Li2CuBiS4 (space group I-42m) was studied in DFT-r2SCAN (remark: doubtful: the cell and its end members may not have kept one structure), where its energy of mixing ΔE_mix (reference states: Cu3BiS4 and Li3BiS4, both in space group I-42m) equals 11.41 meV per atom.